Q: What does HSE06 ΔSCF on r2SCAN+rVV10 geometries give for a Br atom (bonded to Al; one of 3 alike) of gaseous aluminium tribromide (AlBr3) (isolated molecular species) (remark: its lab check passed, but lacked some of these elements)?
A: The Br 3d5/2 binding energy (referenced to the vacuum level, calibrated to one measured line) is 76.44 eV and the Br 3d5/2 XPS chemical shift referenced to the Br atom bonded to H in the free HBr molecule is -0.92 eV.

Task: estimate the r2SCAN-D4//ωB97X-D3(BJ) result for gaseous AlBr3(SMe2) (name: tribromo(dimethyl sulfide)aluminium) (remark: not checked against measurements).
Answer: vertical IP 9.30 eV, adiabatic IP 9.18 eV, AEA (anion consists of loosely bound fragments) 1.33 eV and vertical electron detachment energy of the weakly bound anionic fragment complex 4.54 eV

Task: estimate the LAK on r2SCAN geometries result for an O atom (bonded to 2 Ga and 2 Zn at 1.83 to 2.38 Å) in amorphous oxide of Ga and Zn in the atomic ratio 1:1 (defect-free, melt-quenched sample 2) (remark: such values missed their lab check; a learned potential made the glass).
Answer: ¹⁷O NMR quadrupolar coupling parameter C_Q 3.38 MHz

Task: estimate the hybrid DFT (HSE06) result for the Mn<sub>Hf</sub> defect in monoclinic hafnium(IV) oxide [P2<sub>1</sub>/c] (lowest-energy configuration for each charge state) (remark: the supercell may bias an open shell's anisotropy; not checked against measurements).
Answer: (0/-1) charge transition level above the VBM at -1.5% hydrostatic volume change 2.019 eV, (0/-1) charge transition level above the VBM at +1.5% hydrostatic volume change 1.814 eV, thermodynamic transition level ε(0/-1) relative to the valence band maximum under +2% biaxial strain in the (001) plane 1.599 eV, (0/-1) charge transition level above the VBM at -1% strain under uniaxial stress along [100] 1.978 eV and (0/-1) charge transition level above the VBM at +1% strain under uniaxial stress along [100] 1.842 eV

Q: What does scalar-relativistic r2SCAN give for the K–Hf pair (neutral atoms, isolated) (in the lowest electronic state located)?
A: The energy spacing of the two most stable electronic configurations identified at an interatomic distance of 2.6 Å is 0.28 eV, the energy spacing of the two most stable electronic configurations identified at an interatomic distance of 2.8 Å is 0.29 eV and the energy spacing of the two most stable electronic configurations identified at an interatomic distance of 3 Å is 0.22 eV.

Q: What does optB88-vdW//rev-vdW-DF2 give for Al–CH<sub>2</sub>CHCH<sub>2</sub> bond cleavage in adsorbed Al(CH<sub>2</sub>CHCH<sub>2</sub>), giving Al* + CH<sub>2</sub>CHCH<sub>2</sub>*, on Al/Ni-terminated NiAl(110) (remark: the same calculation in rev-vdW-DF2 missed its lab check; the saddle has no imaginary mode on a rigid slab)?
A: The reaction barrier measured from the adsorbed reactant is 1.22 eV.

Task: estimate the r2SCAN+rVV10 result for a surface Zn atom (bonded to 3 O, and to O of the adsorbate; 1.4 Å below the adsorbate-free surface's top heavy atom) beside the adsorbed product of the step O-H* + MoO2Cl2 → O-MoO2Cl* + HCl on hydroxylated (0001) surface of wurtzite ZnO with 5.6 bridging OH groups per nm² (surface coverage 0.92 nm⁻²) (remark: the slab has an unscreened polarization field; the product may have lower forms).
Answer: shortest Zn–O bond length 1.96 Å, d<sub>max</sub>(Zn–O) 1.99 Å and Zn–O(ads) bond length 1.97 Å

Task: estimate the r2SCAN+rVV10//rev-vdW-DF2 result for atomic F adsorbed on Mo/N-terminated β-Mo2N(001) (remark: the same calculation in rev-vdW-DF2 missed its lab check).
Answer: adsorption energy ΔE<sub>ads</sub> (exothermic negative) -5.29 eV and formation energy relative to HF(g) and H<sub>2</sub>(g) -1.62 eV